We ran PBEsol on the band of the bend of SiH bonded to two N and O (the higher in wavenumber of 2 such; one mode per cell) at the reacting site after the step O-SiMe3* + SiH(NMe2)3 → O-SiH(NMe2)2* + SiMe3(NMe2) (earlier: SiMe3(NMe2) binds at O-H and loses NMe2 as HNMe2) on low-cristobalite SiO2(101) (single-silanol coverage: 4.9 nm⁻²) (slab model with a cell area of 1.6 nm²) (remark: not checked against measurements; the product may have lower forms) and found that its infrared intensity I_⊥ (per cell, field perpendicular to the surface plane) is 16 km/mol.